Task: estimate the PBEsol result for the band of the free O-H stretch of hydrogen-bonded OH2 bonded to Mg (one mode per cell) at the reacting site before the step Mg-O-H* + Hf(NMe2)4 → Mg-O-Hf(NMe2)3* + HNMe2 (earlier: MgCp2 binds at O-H and loses Cp as CpH, then H2O replaces the grafted group's Cp with OH, releasing CpH) on α-cristobalite SiO2(101) with 4.9 single silanols per nm² (1.6 nm² cell) (remark: other bonds also changed, which the equation doesn't show).
Answer: average interatomic distance in the bonds that stretch 0.970 angstrom